Calculated properties

Compound & Symmetry & Case & experimental value & Functional & Remark & Heat of formation [eV per atom] \\
\hline
ordered LuTa$_{0.5}$Nb$_{0.5}$O$_4$ & C2 & - & - & PBEsol & - & -3.28 \\
GeIn$_3$SbS$_7$ & P3m1 & - & - & PET-OMat-S (machine-learned potential) & doubtful: it includes the strain energy of another functional's geometry & -0.40 \\
niobium pentoxide & P2$_1$/m & - & Nb2O5 (phase not stated): formation enthalpy = -1901 kJ/mol (298 K) & PBE & doubtful: it includes the strain energy of another functional's geometry & -2.58 \\
ordered GaTe$_{0.5}$Se$_{0.25}$S$_{0.25}$ & P3m1 & P3m1 ordered phase, 12% dissimilar pairs & - & PBE+D3(BJ) & - & -0.42 \\
copper magnesium tin sulfide & P$\bar{3}$m1 & - & - & PBE & - & -0.39 \\
Zr4CN2 & I4/mmm & - & - & PBEsol & doubtful & -1.43 \\
chromium disilicide & Fm$\bar{3}$m & - & CrSi2 (P6222): formation enthalpy = -23 kcal/mol (298 K) & PW91 & - & 0.21 \\
In$_2$GaTlSb$_4$ & Pm & - & - & PET-OMat-S (machine-learned potential) & - & -0.05 \\
TaPtSe$_2$Te$_2$ & P2/m & - & - & rev-vdW-DF2 & - & -0.33 \\
ordered In$_{0.5}$Ga$_{0.25}$Al$_{0.25}$As & Pm & - & - & PET-OMat-S (machine-learned potential) & - & -0.31 \\
TaNb$_2$CN$_2$ & P$\bar{6}$m2 & - & - & r2SCAN & - & -1.03 \\
B6N5P & P-62m & - & - & rev-vdW-DF2 & - & -0.88 \\
BaCdBiF & P4/nmm & - & - & PET-MAD-S 1.6 (machine-learned potential) & - & -1.96 \\
TiIrO$_4$ & Pmmm & - & - & LDA & doubtful: it includes the strain energy of another functional's geometry & -2.24 \\
ordered Cs$_{0.5}$K$_{0.5}$Cl & Cmcm & - & - & PBE & - & -1.94 \\
ThHf$_2$O$_6$ & P$\bar{3}$1m & - & - & BLYP & doubtful: it includes the strain energy of another functional's geometry & -3.80 \\
ordered PbZnTe$_{0.5}$Se$_{1.5}$ & Fmm2 & - & - & PET-OMat-S (machine-learned potential) & - & -0.43 \\
B$_4$N$_3$P & Imm2 & - & - & PET-OMat-S+D3(BJ) (machine-learned potential) & - & -0.54 \\
InCuSn2 & P-6m2 & - & - & TPSS & doubtful: it includes the strain energy of another functional's geometry & 0.06 \\
Sr$_2$Tl$_2$NP & Pmmm & - & - & PBEsol & - & -0.12 \\
ordered TlGaSe$_{0.5}$Te$_{1.5}$ & Cmcm & - & - & PBE & - & -0.41 \\
Mo$_2$Ir$_2$NiSi$_4$ & P3m1 & - & - & MACE-MPA-0 (machine-learned potential) & - & -0.18 \\
ordered ZnS$_{0.5}$Te$_{0.5}$ & P3m1 & - & - & PBEsol & - & -0.53 \\
Hf2Zr3N5 & R-3m & - & - & LDA & doubtful: it includes the strain energy of another functional's geometry & -2.18 \\